Relaxed structures from a DFT study of MoCp(NO) adsorbed on Mo(111)

They can include metastable forms and reference structures, such as a clean host or a free molecule. Learned potentials proposed many of the starting structures, and made any amorphous part.

A slab (C5H5Mo85NO), relaxed in rev-vdW-DF2 with the first 42 atoms held:
97
Lattice="11.7814 0 0 -5.8907 10.203 0 0 0 27.5" pbc="T T F"
Mo 9.257 0.486 6
Mo 1.683 1.943 6
Mo 5.891 3.401 6
Mo -1.683 4.859 6
Mo 2.525 6.316 6
Mo 6.732 7.774 6
Mo -0.841 9.231 6
Mo 6.732 0.972 6.909
Mo -0.841 2.429 6.909
Mo 3.366 3.887 6.909
Mo 7.574 5.344 6.909
Mo 0 6.802 6.909
Mo 4.208 8.26 6.909
Mo -3.366 9.717 6.909
Mo 0 0 7.818
Mo 4.208 1.458 7.818
Mo 8.415 2.915 7.818
Mo 0.842 4.373 7.818
Mo 5.049 5.83 7.818
Mo -2.525 7.288 7.818
Mo 1.683 8.745 7.818
Mo 9.257 0.486 8.727
Mo 1.683 1.943 8.727
Mo 5.891 3.401 8.727
Mo -1.683 4.859 8.727
Mo 2.525 6.316 8.727
Mo 6.732 7.774 8.727
Mo -0.841 9.231 8.727
Mo 6.732 0.972 9.636
Mo -0.841 2.429 9.636
Mo 3.366 3.887 9.636
Mo 7.574 5.344 9.636
Mo 0 6.802 9.636
Mo 4.208 8.26 9.636
Mo -3.366 9.717 9.636
Mo 0 0 10.545
Mo 4.208 1.458 10.545
Mo 8.415 2.915 10.545
Mo 0.842 4.373 10.545
Mo 5.049 5.83 10.545
Mo -2.525 7.288 10.545
Mo 1.683 8.745 10.545
Mo 9.256 0.481 11.466
Mo 1.68 1.951 11.472
Mo 5.886 3.401 11.465
Mo -1.675 4.866 11.481
Mo 2.515 6.316 11.466
Mo 6.732 7.771 11.457
Mo -0.846 9.225 11.47
Mo 6.73 0.965 12.38
Mo -0.84 2.432 12.379
Mo 3.357 3.901 12.373
Mo 7.577 5.349 12.372
Mo 0.006 6.787 12.406
Mo 4.198 8.258 12.379
Mo -3.362 9.705 12.38
Mo 4.179 1.477 13.287
Mo 8.409 2.916 13.278
Mo 0.857 4.404 13.332
Mo 5.03 5.808 13.296
Mo -2.494 7.281 13.316
Mo 1.65 8.725 13.295
Mo 5.89 10.189 13.288
Mo 9.279 0.5 14.242
Mo 1.67 1.954 14.227
Mo 5.878 3.407 14.198
Mo -1.666 4.867 14.232
Mo 2.551 6.329 14.187
Mo 6.695 7.761 14.2
Mo -0.832 9.212 14.224
Mo 6.681 1.039 14.991
Mo -0.852 2.416 15.009
Mo 7.564 5.335 14.993
Mo -3.372 9.716 15.008
Mo 3.413 3.854 15.142
Mo 4.209 8.26 15.054
Mo -0.007 6.824 15.351
Mo 8.436 2.903 15.724
Mo 5.886 10.175 15.749
Mo 4.178 1.354 15.786
Mo 0.834 4.283 15.843
Mo 1.721 8.908 15.804
Mo 5.1 5.916 15.903
Mo -2.684 7.269 15.865
Mo 2.501 6.198 16.871
O -1.233 6.751 16.925
N 1.257 7.511 17.082
C 3.639 3.203 17.268
H 5.81 3.711 17.418
C 4.795 4.113 17.409
H 3.768 2.166 17.71
C 2.489 3.955 17.871
H 1.592 3.418 18.208
C 4.399 5.277 18.191
C 3.022 5.078 18.62
H 5.106 5.902 18.741
H 2.548 5.557 19.479

A slab (C5H5Mo85NO), relaxed in rev-vdW-DF2 with the first 42 atoms held:
97
Lattice="11.7814 0 0 -5.8907 10.203 0 0 0 27.5" pbc="T T F"
Mo 9.257 0.486 6
Mo 1.683 1.943 6
Mo 5.891 3.401 6
Mo -1.683 4.859 6
Mo 2.525 6.316 6
Mo 6.732 7.774 6
Mo -0.841 9.231 6
Mo 6.732 0.972 6.909
Mo -0.841 2.429 6.909
Mo 3.366 3.887 6.909
Mo 7.574 5.344 6.909
Mo 0 6.802 6.909
Mo 4.208 8.26 6.909
Mo -3.366 9.717 6.909
Mo 0 0 7.818
Mo 4.208 1.458 7.818
Mo 8.415 2.915 7.818
Mo 0.842 4.373 7.818
Mo 5.049 5.83 7.818
Mo -2.525 7.288 7.818
Mo 1.683 8.745 7.818
Mo 9.257 0.486 8.727
Mo 1.683 1.943 8.727
Mo 5.891 3.401 8.727
Mo -1.683 4.859 8.727
Mo 2.525 6.316 8.727
Mo 6.732 7.774 8.727
Mo -0.841 9.231 8.727
Mo 6.732 0.972 9.636
Mo -0.841 2.429 9.636
Mo 3.366 3.887 9.636
Mo 7.574 5.344 9.636
Mo 0 6.802 9.636
Mo 4.208 8.26 9.636
Mo -3.366 9.717 9.636
Mo 0 0 10.545
Mo 4.208 1.458 10.545
Mo 8.415 2.915 10.545
Mo 0.842 4.373 10.545
Mo 5.049 5.83 10.545
Mo -2.525 7.288 10.545
Mo 1.683 8.745 10.545
Mo 9.258 0.474 11.479
Mo 1.679 1.941 11.462
Mo 5.886 3.405 11.465
Mo -1.69 4.86 11.459
Mo 2.533 6.33 11.46
Mo 6.726 7.773 11.476
Mo -0.833 9.231 11.468
Mo 6.733 0.959 12.388
Mo -0.844 2.421 12.38
Mo 3.37 3.88 12.377
Mo 7.569 5.343 12.38
Mo 0.004 6.801 12.388
Mo 4.201 8.247 12.407
Mo -3.383 9.712 12.392
Mo 4.191 1.455 13.281
Mo 8.41 2.921 13.284
Mo 0.826 4.372 13.258
Mo 5.04 5.858 13.331
Mo -2.517 7.293 13.288
Mo 1.723 8.726 13.332
Mo 5.861 10.163 13.31
Mo 9.258 0.51 14.227
Mo 1.667 1.955 14.218
Mo 5.868 3.35 14.233
Mo -1.679 4.851 14.23
Mo 2.526 6.28 14.175
Mo 6.719 7.77 14.251
Mo -0.845 9.241 14.26
Mo 6.729 0.99 15.006
Mo -0.856 2.424 15.012
Mo 7.644 5.341 14.996
Mo 0.002 6.788 15.036
Mo -3.371 9.726 15.009
Mo 3.325 3.853 15.053
Mo 4.205 8.241 15.37
Mo 4.186 1.441 15.748
Mo 8.361 2.936 15.743
Mo -2.517 7.296 15.745
Mo 0.836 4.348 15.806
Mo 1.553 8.761 15.804
Mo 0.01 0.088 15.859
Mo 5.136 5.555 15.882
Mo 2.352 6.341 16.921
N 4.239 6.866 16.88
O 4.714 9.393 16.972
H -0.515 6.668 18.146
H 0.44 4.133 18.171
C 1.037 5.052 18.328
C 0.498 6.38 18.414
C 2.369 5.096 18.892
C 1.505 7.239 18.946
H 3.037 4.246 18.995
H 1.399 8.304 19.139
C 2.637 6.435 19.273
H 3.578 6.809 19.667

A slab (C5H5Mo85NO), relaxed in rev-vdW-DF2 with the first 42 atoms held:
97
Lattice="11.7814 0 0 -5.8907 10.203 0 0 0 27.5" pbc="T T F"
Mo 9.257 0.486 6
Mo 1.683 1.943 6
Mo 5.891 3.401 6
Mo -1.683 4.859 6
Mo 2.525 6.316 6
Mo 6.732 7.774 6
Mo -0.841 9.231 6
Mo 6.732 0.972 6.909
Mo -0.841 2.429 6.909
Mo 3.366 3.887 6.909
Mo 7.574 5.344 6.909
Mo 0 6.802 6.909
Mo 4.208 8.26 6.909
Mo -3.366 9.717 6.909
Mo 0 0 7.818
Mo 4.208 1.458 7.818
Mo 8.415 2.915 7.818
Mo 0.842 4.373 7.818
Mo 5.049 5.83 7.818
Mo -2.525 7.288 7.818
Mo 1.683 8.745 7.818
Mo 9.257 0.486 8.727
Mo 1.683 1.943 8.727
Mo 5.891 3.401 8.727
Mo -1.683 4.859 8.727
Mo 2.525 6.316 8.727
Mo 6.732 7.774 8.727
Mo -0.841 9.231 8.727
Mo 6.732 0.972 9.636
Mo -0.841 2.429 9.636
Mo 3.366 3.887 9.636
Mo 7.574 5.344 9.636
Mo 0 6.802 9.636
Mo 4.208 8.26 9.636
Mo -3.366 9.717 9.636
Mo 0 0 10.545
Mo 4.208 1.458 10.545
Mo 8.415 2.915 10.545
Mo 0.842 4.373 10.545
Mo 5.049 5.83 10.545
Mo -2.525 7.288 10.545
Mo 1.683 8.745 10.545
Mo 9.258 0.488 11.464
Mo 1.68 1.949 11.47
Mo 5.884 3.405 11.467
Mo -1.675 4.865 11.483
Mo 2.513 6.319 11.459
Mo 6.73 7.767 11.461
Mo -0.843 9.224 11.469
Mo 6.731 0.97 12.375
Mo -0.834 2.438 12.384
Mo 3.351 3.896 12.376
Mo 7.578 5.346 12.383
Mo 0.007 6.784 12.402
Mo 4.197 8.259 12.378
Mo -3.36 9.7 12.378
Mo 4.183 1.478 13.282
Mo 8.411 2.924 13.28
Mo 0.857 4.401 13.331
Mo 5.019 5.804 13.304
Mo -2.495 7.278 13.31
Mo 1.656 8.728 13.297
Mo 5.894 10.19 13.283
Mo 9.287 0.511 14.238
Mo 1.667 1.944 14.202
Mo 5.876 3.399 14.227
Mo -1.647 4.863 14.247
Mo 2.507 6.323 14.171
Mo 6.695 7.762 14.211
Mo -0.834 9.201 14.213
Mo 6.685 1.039 14.982
Mo -0.835 2.413 15.01
Mo 7.565 5.337 14.998
Mo 4.213 8.246 15.045
Mo -3.362 9.727 15.003
Mo 3.388 3.841 15.154
Mo -0.049 6.868 15.35
Mo 8.425 2.912 15.724
Mo 5.872 10.163 15.745
Mo 4.231 1.34 15.796
Mo 5.082 5.857 15.816
Mo 1.756 8.954 15.809
Mo -2.673 7.29 15.867
Mo 0.888 4.258 15.97
Mo 2.418 6.234 16.817
O -1.253 6.765 16.955
N 1.195 7.588 17.05
C 3.463 3.022 17.236
C 2.03 3.115 17.62
C 4.05 4.365 17.573
H 4.05 2.163 17.703
H 1.447 2.221 17.848
H 5.136 4.417 17.778
C 1.827 4.374 18.312
C 3.1 5.059 18.459
H 0.955 4.592 18.933
H 3.379 5.7 19.299

A slab (C5H5Mo85NO), relaxed in rev-vdW-DF2 with the first 42 atoms held:
97
Lattice="11.7814 0 0 -5.8907 10.203 0 0 0 27.5" pbc="T T F"
Mo 9.257 0.486 6
Mo 1.683 1.943 6
Mo 5.891 3.401 6
Mo -1.683 4.859 6
Mo 2.525 6.316 6
Mo 6.732 7.774 6
Mo -0.841 9.231 6
Mo 6.732 0.972 6.909
Mo -0.841 2.429 6.909
Mo 3.366 3.887 6.909
Mo 7.574 5.344 6.909
Mo 0 6.802 6.909
Mo 4.208 8.26 6.909
Mo -3.366 9.717 6.909
Mo 0 0 7.818
Mo 4.208 1.458 7.818
Mo 8.415 2.915 7.818
Mo 0.842 4.373 7.818
Mo 5.049 5.83 7.818
Mo -2.525 7.288 7.818
Mo 1.683 8.745 7.818
Mo 9.257 0.486 8.727
Mo 1.683 1.943 8.727
Mo 5.891 3.401 8.727
Mo -1.683 4.859 8.727
Mo 2.525 6.316 8.727
Mo 6.732 7.774 8.727
Mo -0.841 9.231 8.727
Mo 6.732 0.972 9.636
Mo -0.841 2.429 9.636
Mo 3.366 3.887 9.636
Mo 7.574 5.344 9.636
Mo 0 6.802 9.636
Mo 4.208 8.26 9.636
Mo -3.366 9.717 9.636
Mo 0 0 10.545
Mo 4.208 1.458 10.545
Mo 8.415 2.915 10.545
Mo 0.842 4.373 10.545
Mo 5.049 5.83 10.545
Mo -2.525 7.288 10.545
Mo 1.683 8.745 10.545
Mo 9.266 0.494 11.46
Mo 1.672 1.941 11.476
Mo 5.892 3.402 11.459
Mo -1.681 4.849 11.479
Mo 2.523 6.31 11.465
Mo 6.73 7.785 11.466
Mo -0.843 9.229 11.46
Mo 6.725 0.965 12.381
Mo -0.855 2.418 12.406
Mo 3.354 3.884 12.377
Mo 7.579 5.338 12.381
Mo -0.002 6.785 12.394
Mo 4.208 8.264 12.388
Mo -3.365 9.711 12.388
Mo 11.755 0.036 13.33
Mo 4.217 1.451 13.289
Mo 8.439 2.908 13.334
Mo 0.815 4.327 13.301
Mo 5.044 5.84 13.273
Mo -2.524 7.287 13.287
Mo 1.674 8.734 13.264
Mo 9.216 0.481 14.177
Mo 1.7 1.926 14.228
Mo 5.872 3.386 14.21
Mo -1.666 4.854 14.247
Mo 2.509 6.333 14.232
Mo -0.855 9.211 14.246
Mo 6.727 7.787 14.251
Mo 3.371 3.902 14.983
Mo 7.55 5.406 14.994
Mo -0.01 6.781 15.031
Mo 4.197 8.259 15.036
Mo -3.328 9.725 15.015
Mo 6.694 0.926 15.059
Mo -0.856 2.425 15.357
Mo 5.056 5.8 15.73
Mo -2.553 7.293 15.745
Mo 4.22 1.466 15.757
Mo 0.934 4.369 15.85
Mo 1.658 8.725 15.805
Mo 5.929 10.083 15.805
Mo 8.118 2.95 15.891
Mo 9.304 0.314 16.912
N 9.56 2.263 16.868
O 0.212 3.084 16.977
H 4.137 7.719 18.131
H 1.496 8.334 18.184
C 2.331 9.044 18.333
C 3.72 8.685 18.401
C 8.096 0.169 18.896
C 4.445 9.798 18.923
H 7.166 0.718 19.009
H 5.517 9.834 19.105
C 9.393 0.612 19.26
H 9.644 1.595 19.649

A slab (C5H5Mo85NO), relaxed in rev-vdW-DF2 with the first 42 atoms held:
97
Lattice="11.7814 0 0 -5.8907 10.203 0 0 0 27.5" pbc="T T F"
Mo 9.257 0.486 6
Mo 1.683 1.943 6
Mo 5.891 3.401 6
Mo -1.683 4.859 6
Mo 2.525 6.316 6
Mo 6.732 7.774 6
Mo -0.841 9.231 6
Mo 6.732 0.972 6.909
Mo -0.841 2.429 6.909
Mo 3.366 3.887 6.909
Mo 7.574 5.344 6.909
Mo 0 6.802 6.909
Mo 4.208 8.26 6.909
Mo -3.366 9.717 6.909
Mo 0 0 7.818
Mo 4.208 1.458 7.818
Mo 8.415 2.915 7.818
Mo 0.842 4.373 7.818
Mo 5.049 5.83 7.818
Mo -2.525 7.288 7.818
Mo 1.683 8.745 7.818
Mo 9.257 0.486 8.727
Mo 1.683 1.943 8.727
Mo 5.891 3.401 8.727
Mo -1.683 4.859 8.727
Mo 2.525 6.316 8.727
Mo 6.732 7.774 8.727
Mo -0.841 9.231 8.727
Mo 6.732 0.972 9.636
Mo -0.841 2.429 9.636
Mo 3.366 3.887 9.636
Mo 7.574 5.344 9.636
Mo 0 6.802 9.636
Mo 4.208 8.26 9.636
Mo -3.366 9.717 9.636
Mo 0 0 10.545
Mo 4.208 1.458 10.545
Mo 8.415 2.915 10.545
Mo 0.842 4.373 10.545
Mo 5.049 5.83 10.545
Mo -2.525 7.288 10.545
Mo 1.683 8.745 10.545
Mo 9.25 0.496 11.466
Mo 1.687 1.943 11.46
Mo 5.895 3.41 11.459
Mo -1.699 4.856 11.481
Mo 2.524 6.316 11.45
Mo 6.734 7.766 11.477
Mo -0.84 9.232 11.472
Mo 6.731 0.995 12.369
Mo -0.85 2.428 12.382
Mo 3.364 3.873 12.379
Mo 7.565 5.327 12.403
Mo -0.014 6.796 12.374
Mo 4.207 8.257 12.367
Mo -3.366 9.71 12.386
Mo 0.002 0.009 13.286
Mo 4.231 1.452 13.307
Mo 8.371 2.928 13.336
Mo 0.841 4.364 13.284
Mo 5.073 5.833 13.322
Mo -2.551 7.25 13.302
Mo 1.67 8.765 13.28
Mo 9.243 0.508 14.197
Mo 1.667 1.943 14.245
Mo 5.878 3.409 14.17
Mo -1.719 4.819 14.238
Mo 2.503 6.271 14.179
Mo 6.735 7.771 14.232
Mo -0.834 9.234 14.214
Mo -0.832 2.422 15.01
Mo 0.007 6.811 14.981
Mo 4.165 8.347 14.975
Mo -3.365 9.712 15.009
Mo 3.341 3.856 15.058
Mo 6.731 0.906 15.155
Mo 7.55 5.434 15.349
Mo -0.005 0.029 15.744
Mo 4.146 1.438 15.81
Mo 0.849 4.371 15.751
Mo 4.766 5.947 15.845
Mo -2.439 7.321 15.849
Mo 1.734 8.585 15.799
Mo 8.432 2.806 15.965
Mo 5.989 3.403 16.793
N 6.134 5.236 16.996
O -3.197 6.044 16.98
C 7.163 0.195 17.221
C 5.872 0.887 17.547
C 8.223 1.161 17.594
H 1.354 9.356 17.68
H 4.985 0.258 17.752
H 9.242 0.832 17.799
C 7.607 2.286 18.274
C 6.179 2.035 18.418
H 8.158 2.987 18.904
H 5.572 2.349 19.271

A slab (C5H5Mo85NO), relaxed in rev-vdW-DF2 with the first 42 atoms held:
97
Lattice="11.7814 0 0 -5.8907 10.203 0 0 0 27.5" pbc="T T F"
Mo 9.257 0.486 6
Mo 1.683 1.943 6
Mo 5.891 3.401 6
Mo -1.683 4.859 6
Mo 2.525 6.316 6
Mo 6.732 7.774 6
Mo -0.841 9.231 6
Mo 6.732 0.972 6.909
Mo -0.841 2.429 6.909
Mo 3.366 3.887 6.909
Mo 7.574 5.344 6.909
Mo 0 6.802 6.909
Mo 4.208 8.26 6.909
Mo -3.366 9.717 6.909
Mo 0 0 7.818
Mo 4.208 1.458 7.818
Mo 8.415 2.915 7.818
Mo 0.842 4.373 7.818
Mo 5.049 5.83 7.818
Mo -2.525 7.288 7.818
Mo 1.683 8.745 7.818
Mo 9.257 0.486 8.727
Mo 1.683 1.943 8.727
Mo 5.891 3.401 8.727
Mo -1.683 4.859 8.727
Mo 2.525 6.316 8.727
Mo 6.732 7.774 8.727
Mo -0.841 9.231 8.727
Mo 6.732 0.972 9.636
Mo -0.841 2.429 9.636
Mo 3.366 3.887 9.636
Mo 7.574 5.344 9.636
Mo 0 6.802 9.636
Mo 4.208 8.26 9.636
Mo -3.366 9.717 9.636
Mo 0 0 10.545
Mo 4.208 1.458 10.545
Mo 8.415 2.915 10.545
Mo 0.842 4.373 10.545
Mo 5.049 5.83 10.545
Mo -2.525 7.288 10.545
Mo 1.683 8.745 10.545
Mo 2.525 6.318 11.436
Mo 9.256 0.48 11.473
Mo 1.683 1.948 11.465
Mo 5.889 3.405 11.475
Mo -1.687 4.861 11.466
Mo 6.73 7.77 11.471
Mo -0.839 9.23 11.469
Mo -0.004 6.795 12.344
Mo 6.732 0.971 12.396
Mo -0.848 2.427 12.387
Mo 3.368 3.883 12.398
Mo 7.58 5.338 12.402
Mo 4.206 8.258 12.403
Mo -3.37 9.713 12.387
Mo 4.191 1.463 13.293
Mo 8.409 2.918 13.296
Mo 0.836 4.382 13.304
Mo 5.059 5.824 13.316
Mo -2.525 7.287 13.303
Mo 1.67 8.727 13.316
Mo 5.879 10.189 13.293
Mo 2.561 6.293 14.171
Mo 6.717 7.739 14.241
Mo -0.835 9.238 14.249
Mo 9.228 0.482 14.273
Mo 1.651 1.962 14.255
Mo 5.875 3.418 14.254
Mo -1.652 4.852 14.257
Mo 6.72 0.984 15.029
Mo -0.848 2.424 15.02
Mo 7.595 5.337 15.03
Mo -3.381 9.713 15.006
Mo 3.353 3.845 15.064
Mo -0.042 6.816 15.075
Mo 4.217 8.287 15.063
Mo -0.004 0.006 15.745
Mo 4.168 1.437 15.745
Mo 8.426 2.904 15.736
Mo -2.548 7.33 15.766
Mo 1.695 8.789 15.835
Mo 0.798 4.326 15.89
Mo 5.07 5.819 16.101
Mo 2.503 6.284 16.617
N 0.586 6.977 17.017
O 0.757 5.639 17.614
H 7.59 5.419 17.9
C 6.514 5.583 17.945
H 5.69 3.494 17.981
C 5.515 4.566 18.026
H 6.346 7.821 18.042
C 5.863 6.848 18.063
C 4.252 5.194 18.284
C 4.472 6.614 18.305
H 3.347 4.668 18.592
H 3.763 7.384 18.619
